At the r²SCAN+rVV10//rev-vdW-DF2 level, splitting of SiH(CH3)3* into SiH(CH3)2* and CH3* on the (0001) face of ruthenium with preadsorbed chlorine at 5.9 × 10¹⁴ cm⁻² (supercell area of 1.02 nm²) (remark: the same calculation in rev-vdW-DF2 missed its lab check on clean surfaces' barriers; the barrier may be too high, as the path starts above the reactants' lowest state; only an estimate, as no saddle converged; the clean surface's value is doubtful) shows a ΔETS relative to the clean surface (gas-phase reference for both) of -0.25 eV. At the RPBE//rev-vdW-DF2 level, the reaction Ni(CO)4* → Ni(CO)3* + CO* on Al/Ni-terminated NiAl(110) precovered with 4.3 CO per nm² (supercell area of 0.94 nm²) (remark: the clean surface was searched harder than the layer; the clean surface's value is doubtful) shows a ΔETS relative to the clean surface (gas-phase reference for both) of 0.81 eV. At the rev-vdW-DF2 level, the reaction Ir(EtCp)(chd)* → Ir(cyclo[CH2CHCHCHCHCH])(EtCp)* + H* on Ir(211) precovered with 7.7 NH per nm² (1.82 nm² cell, chd: 1,3-cyclohexadiene) (remark: this method missed its lab check on clean surfaces' barriers; it binds differently on the clean surface; the clean surface's value is doubtful) shows a ΔETS relative to the clean surface (gas-phase reference for both) of 3.65 eV. At the rev-vdW-DF2 level, CH3OH(ads) → CH3(ads) + OH(ads) on EtCp-precovered Rh(211) (1.7 (EtCp) per nm²) (supercell area of 1.78 nm²) (remark: this method missed its lab check on clean surfaces' barriers; a lower path, on which other bonds change too, may exist; the clean surface's cell may differ in width) shows a ΔETS relative to the clean surface (gas-phase reference for both) of 0.22 eV. According to r²SCAN+rVV10//rev-vdW-DF2, the dissociation of adsorbed AlI3 into adsorbed AlI2 and I on the Cl-covered, Al-terminated Al3Ta(110) surface (8.6 Cl nm⁻²) (supercell area of 1.4 nm²) (remark: the same calculation in rev-vdW-DF2 missed its lab check on clean surfaces' barriers; the layer has a lower arrangement that the search missed; the surface itself rearranges; counts from the reactant's rearranged layer; may include a further rebuilding of the surface; it binds differently on the clean surface) has a ΔETS relative to the clean surface (gas-phase reference for both) of 2.88 eV. According to optB88-vdW//rev-vdW-DF2, the reaction Si2Cl6* → 2 SiCl3* on Si-terminated CoSi2(111) precovered with 1.8 PF3 per nm² (1.12 nm² cell) (remark: the same calculation in rev-vdW-DF2 missed its lab check on clean surfaces' barriers; a lower path, on which other bonds change too, may exist; only an estimate, as no saddle converged; the clean surface's value is doubtful) has a ΔETS relative to the clean surface (gas-phase reference for both) of 0.29 eV. At the rev-vdW-DF2 level, the reaction TiCl4* → TiCl3* + Cl* on Al-terminated γ-TiAl(110) precovered with 3.7 CH3CH(CH2)CH3 per nm² (supercell area of 1.37 nm²) (remark: this method missed its lab check on clean surfaces' barriers; the barrier may be too high, as the path starts above the reactants' lowest state; the surface itself rearranges; the layer rearranges into a higher form than its reference, and a lower one may exist; may include a further rebuilding of the surface) shows a ΔETS relative to the clean surface (gas-phase reference for both) of 1.54 eV. At the r²SCAN+rVV10//rev-vdW-DF2 level, Cl elimination from adsorbed SiH3Cl to adsorbed SiH3 on Si-terminated NiSi2(111) already carrying 9.5 Cl/nm² (supercell area of 1.15 nm²) (remark: the same calculation in rev-vdW-DF2 missed its lab check on clean surfaces' barriers; the surface itself rearranges; the layer rearranges into a higher form than its reference, and a lower one may exist; it binds differently on the clean surface) shows a ΔETS relative to the clean surface (gas-phase reference for both) of 2.77 eV. According to rev-vdW-DF2, the reaction N2H4* → 2 NH2* on Mo(321) precovered with 1.2 PhEt per nm² (1.67 nm² cell, PhEt: ethylbenzene) (remark: this method missed its lab check on clean surfaces' barriers; the clean surface's cell may differ in width) has a ΔETS relative to the clean surface (gas-phase reference for both) of 0.16 eV. At the RPBE//rev-vdW-DF2 level, the dissociation of adsorbed SiHCl3 into adsorbed SiHCl2 and Cl on the F-covered, Si-terminated TaSi2(10-12) surface (15.7 F nm⁻²) (supercell area of 1.53 nm²) (remark: the layer has a lower arrangement that the search missed; the surface itself rearranges; counts from the reactant's rearranged layer; the top may be too high, as its layer is in a higher form than the reactant's; the search may have missed a lower arrangement of the layer; may include a further rebuilding of the surface; further bonds break past the saddle; it binds differently on the clean surface) shows a ΔETS relative to the clean surface (gas-phase reference for both) of 2.83 eV. At the optB88-vdW//rev-vdW-DF2 level, the dissociation of adsorbed SiH2Cl2 into adsorbed SiH2Cl and Cl on the F-covered, Si-terminated NbSi2(10-12) surface (16.3 F nm⁻²) (supercell area of 1.53 nm²) (remark: the same calculation in rev-vdW-DF2 missed its lab check on clean surfaces' barriers; the layer has a lower arrangement that the search missed; the barrier may be far too high, as the path may not begin at the reactant's lowest pose; the surface itself rearranges; counts from the reactant's rearranged layer; the top may be too high, as its layer is in a higher form than the reactant's; may include a further rebuilding of the surface; it binds differently on the clean surface) shows a ΔETS relative to the clean surface (gas-phase reference for both) of 5.41 eV. According to RPBE//rev-vdW-DF2, the dissociation of adsorbed SiCl4 into adsorbed SiCl3 and Cl on the O-covered, Si-terminated Mo3Si(110) surface (8.9 O nm⁻²) (supercell area of 1.35 nm²) (remark: the layer has a lower arrangement that the search missed; the layer rearranges into a higher form than its reference, and a lower one may exist; the clean surface's value is doubtful) has a ΔETS relative to the clean surface (gas-phase reference for both) of 1.01 eV. At the RPBE//rev-vdW-DF2 level, Ti–N(CH3)2 bond scission in surface-bound Ti(N(CH3)2)4, yielding Ti(N(CH3)2)3* and N(CH3)2*, on the Si-terminated (111) facet of C54-phase TiSi2 with 13.2 coadsorbed H atoms per nm² (supercell area of 1.82 nm²) (remark: the layer has a lower arrangement that the search missed; the surface itself rearranges; counts from the reactant's rearranged layer; the top may be too high, as its layer is in a higher form than the reactant's; the search may have missed a lower arrangement of the layer; may include a further rebuilding of the surface) shows a ΔETS relative to the clean surface (gas-phase reference for both) of 2.08 eV. At the r²SCAN+rVV10//rev-vdW-DF2 level, the reaction Cu(P(CH3)3)(acac)* → Cu(acac)* + P(CH3)3* on Al-terminated θ-CuAl2(001) precovered with 2.7 CH3CH(CH2)CH3 per nm² (1.83 nm² cell, acac: acetylacetonate) (remark: the same calculation in rev-vdW-DF2 missed its lab check on clean surfaces' barriers; the saddle has no imaginary mode on a rigid slab; the surface itself rearranges; the search may have missed a lower arrangement of the layer; the clean surface's value is doubtful; further bonds break past the saddle) shows a ΔETS relative to the clean surface (gas-phase reference for both) of -0.02 eV. According to r²SCAN+rVV10//rev-vdW-DF2, the reaction SiH3N(CH3)2* → N(CH3)2* + SiH3* on Si-terminated PtSi(011) (axes b < a < c) precovered with 3.8 PF3 per nm² (supercell area of 1.58 nm²) (remark: the same calculation in rev-vdW-DF2 missed its lab check on clean surfaces' barriers; the barrier may be far too high, as the path may not begin at the reactant's lowest pose; counts from the reactant's rearranged layer; the top may be too high, as its layer is in a higher form than the reactant's) has a ΔETS relative to the clean surface (gas-phase reference for both) of 0.55 eV. At the optB88-vdW//rev-vdW-DF2 level, the reaction Sc(Me-amd)Cp2* → ScCp2* + Me-amd* on Al/Sc-terminated Al3Sc(111) precovered with 2.5 CH3CH(CH2)CH3 per nm² (2.03 nm² cell, Me-amd: N,N'-dimethylacetamidinate) (remark: the same calculation in rev-vdW-DF2 missed its lab check on clean surfaces' barriers; the barrier may be far too high, as the path may not begin at the reactant's lowest pose; the clean surface's value is doubtful; it binds differently on the clean surface) shows a ΔETS relative to the clean surface (gas-phase reference for both) of 1.89 eV. At the rev-vdW-DF2 level, the elementary step Si2H6* → SiH3SiH2* + H* on NiSi(111) (Ni/Si termination, PF3 precoverage 2.6 nm⁻²) (supercell area of 1.16 nm²) (remark: this method missed its lab check on clean surfaces' barriers; the layer rearranges into a higher form than its reference, and a lower one may exist; it binds differently on the clean surface; the clean surface's value is doubtful) shows a ΔETS relative to the clean surface (gas-phase reference for both) of 0.48 eV. At the rev-vdW-DF2 level, WF6(a) → WF5(a) + F(a) on Si-terminated t-WSi2(112) predosed to a coverage of 18.5 W atoms/nm² (supercell area of 1.24 nm²) (remark: this method missed its lab check on clean surfaces' barriers; the layer is metastable; only an estimate, as no saddle converged; it binds differently on the clean surface; the clean surface's value is doubtful) shows a ΔETS relative to the clean surface (gas-phase reference for both) of -3.68 eV. According to RPBE//rev-vdW-DF2, the reaction SiH2Cl2* → SiHCl2* + H* on Co/Si-terminated CoSi(100) precovered with 3.2 Me-amd per nm² (1.56 nm² cell, Me-amd: N,N'-dimethylacetamidinate) (remark: the layer has a lower arrangement that the search missed; only an estimate, as no saddle converged; it binds differently on the clean surface; the clean surface's cell may differ in width) has a ΔETS relative to the clean surface (gas-phase reference for both) of 1.78 eV. According to rev-vdW-DF2, SiH3N(CH3)2* splitting into N(CH3)2* and SiH3* on the (112) facet of tetragonal MoSi2, Si-terminated, with 8.1 Cl per nm² preadsorbed (supercell area of 1.24 nm²) (remark: this method missed its lab check on clean surfaces' barriers; the layer has a lower arrangement that the search missed; the surface itself rearranges; the layer rearranges into a higher form than its reference, and a lower one may exist; may include a further rebuilding of the surface; it binds differently on the clean surface) has a ΔETS relative to the clean surface (gas-phase reference for both) of 3.46 eV. According to r²SCAN+rVV10//rev-vdW-DF2, the reaction Si2H6* → 2 SiH3* on Ni-terminated δ-Ni2Si(100) (axes b < a < c) precovered with 2.9 CH2CHCH2 per nm² (supercell area of 1.05 nm²) (remark: the same calculation in rev-vdW-DF2 missed its lab check on clean surfaces' barriers; the layer rearranges into a higher form than its reference, and a lower one may exist; the clean surface was searched harder than the layer; only an estimate, as no saddle converged) has a ΔETS relative to the clean surface (gas-phase reference for both) of 1.03 eV.